Calculated properties

1. trigonal Cu5Zn [P-3m1]: PET-OMat-S (machine-learned potential) volume 12 Å³/atom
2. rhombohedral Mg2CdZnO4 (11-20) surface [R-3m], t_film = 7.7 Å: PBE (remark: doubtful: it includes the strain energy of another functional's geometry) E_surf 1.5 J/m^2
3. tetragonal Ge2SiC [P-4m2], neutral missing Ge atom, periodic cell with 32 atoms: GFN1-xTB (tight binding) electronic density of states near the Fermi level (within about 0.4 eV) 0.240 states/eV per atom
4. monoclinic HfTiCl8 [P2]: optB88-vdW B0 18 GPa